DFT results

| Crystal | Space group | System | experiment | Functional | Result |
|---|---|---|---|---|---|
| FeSi-type BeAu | - | - | - | r²SCAN | formation energy per atom -0.13 eV/atom |
| AlPO4 | Cc | - | AlPO4 (phase not stated): optical gap 8.1 eV | DD-RSH-CAM | calculated bandgap energy 10.80 eV |
| cadmium telluride | P4_2/mnm | - | CdTe (F-43m): band gap 1.5 eV (bulk) | HSE06+D3 | calculated bandgap energy 1.79 eV |
| TaZrHf2ScC5 | R3m | - | - | r²SCAN | V/N 12.3 Å^3/atom |
| In3YN4 | Pnma | - | - | r²SCAN | V/N 16.4 Å^3/atom |
| SnBi2Te5 | P-3m1 | - | - | r²SCAN+rVV10 | net magnetization 0.00 μB/atom |
| Ag3Y | P4/mmm | spin polarisation off | - | r²SCAN | density 8.37 g/cm³; atomisation energy per atom 3.36 eV/atom; DOS at the Fermi level 0.362 per eV per atom |
| Cd4As2IBr | I-42m | - | - | HSE | calculated direct band gap 1.42 eV; calculated band gap with SOC 1.33 eV |